First-principles data

* SiO2 on Si0.75Ge0.25(001) strained to Si, O atom (bonded to 2 Si at 1.61 Å with an angle of 149°; 3.2 Å from the defect's centre; 0.8 Å into the amorphous SiO2 from the interface) at a Si dangling bond (backed by two Si and one Ge, a model of the Pb1 centre) (charge 0; spin moment 1 μB; 1.0 Å into the Si0.75Ge0.25 from the interface) in a stack: r²SCAN ΔSCF on HSE06 geometries (remark: atoms' shifts narrowly missed their lab check; one small model of the interface; the alloy is an ordered stand-in; the mean of any spin-split line) oxygen 1s binding energy minus its average over the interior of the amorphous SiO₂ lacking the defect -0.70 eV
* Se–Ta pair (neutral atoms, isolated), lowest electronic state found, spin-unrestricted: scalar-relativistic r²SCAN ⟨S²⟩ value at R = 1.4 Å 3.76, ⟨S²⟩ value at R = 1.5 Å 1.38, ⟨S²⟩ value at R = 1.6 Å 1.31, ⟨S²⟩ value at R = 1.8 Å 1.30, ⟨S²⟩ value at R = 2 Å 1.35
* gas-phase reaction In(NEtMe)3 + HF → InF(NEtMe)2 + HNEtMe: PBE0-D3(BJ) (remark: not checked against measurements) ΔH_298K for the reaction -68.8 kJ/mol, ΔrS(298 K, 1 bar) 49 J/(mol K)
* Ge-doped m-Hf₀.₂₅Zr₀.₇₅O₂ (P21/c), 6.25 cat% Ge, stress-free, one quasi-random Zr23Hf7Ge2O64 cell: r²SCAN+rVV10 mean static dielectric constant at fixed strain 19.2, lowest principal clamped static permittivity ε^S 16.2, intermediate principal value of the clamped static dielectric tensor 19.7, highest principal static k value at fixed strain 21.7
* the reaction Ti(CH3)* → Ti* + CH3* on N/Ti-terminated TiN(100): RPBE//rev-vdW-DF2 activation barrier relative to the adsorbed reactant 1.09 eV
* low-density amorphous structure of InGaZnO₄ at 4.75 grams per cubic centimetre, Ga atom (bonded to 4 O; 3.59 Å from the defect) at an O vacancy holding two H (charge 0; as two H on metals; the missing O was bonded to 2 In, 1 Ga and 1 Zn; nearest metals In at 2.0 Å, Ga at 2.3 Å, In at 2.5 Å, Zn at 2.5 Å and Zn at 3.4 Å): DFT-r2SCAN (remark: such values missed their lab check; a learned potential made the glass) gallium-71 quadrupolar coupling C_Q 22.9 MHz, EFG tensor asymmetry 0.44
* polar orthorhombic (Pca21) ZrO2 with Sr on 3.12% of the cation sites and compensating vacancies on 1.56% of the O sites, (001) film at +3% biaxial strain, one quasi-random Zr31SrO63 cell, uniform polarization reversal with oxygen crossing the cation planes, through Pbcm: HSE06 on r²SCAN+rVV10 geometries (remark: not checked against measurements) polarization reversal barrier 187.3 meV per formula unit
* H₃PO₄-assisted hydrolysis of the Si-F bond of Si(SiH₃)₃-F (cluster model of halogen-etched Si) in water, 3 further explicit waters, etchant at 1 mol/L, direct path with no adduct: PBE0-D3(BJ)/SMD//B3LYP-D4 (remark: this method missed its lab check) G_rel of the reactant complex (RC) at 25 °C, with the infinitely separated reactants set to zero 23.1 kJ/mol, ΔG(25 °C) for separated reactants → TS (Si–F cleavage with Si–O formation and 4 H transfers) 73.9 kJ/mol, product-complex free energy at 25 °C, referenced to the free reactants 17.8 kJ/mol